Calculated properties

## Pt2CuAl in P4/mmm, #123
MACE-MPA-0 (machine-learned potential) results
min. optical phonon freq. at Γ (imag. as negative): 99.94 cm-1

## Ba2Ag2PBi in P-6m2, #187
MS2 results
remark: doubtful
density of states within about 0.2 eV of the Fermi energy: 0.071 states/eV per atom

## Bi2AlFeO6 in R3, #146, uniaxial strain ε = +1.5% along [0001]
WC results
remark: not the ground state
net spin moment: 0.50 μB per atom

## Li2AgTaO4 in P-6m2, #187
DFT-PBE results
calculated band-gap energy: 0.00 eV

## As2Se3, atomically thin sheet
DFT-PBEsol results
valence band maximum below the vacuum level: 5.24 eV

## LiAg2Cd in Fm-3m, #225, at the lattice parameters of ScAg2Cd
DFT-PBEsol results
density of states within about 0.2 eV of the Fermi energy: 0.324 states/eV per atom
average Fermi velocity: 11.21 10⁵ m/s

## ordered Sc0.8In0.2N in R-3m, #166, (10-10) in-plane biaxial strain of +1.5%
DFT-PBE results
strain perpendicular to the (10-10) plane: -0.735 %

## BaSrTi2O6 in R3m, #160, (0001) in-plane biaxial strain of +1.5%
rigid-ion Morse (force field) results
remark: doubtful
energy difference ΔE with respect to the unstrained lattice: 6.375 meV/atom
average in-plane normal stress (+ tensile, − compressive): 5.316 GPa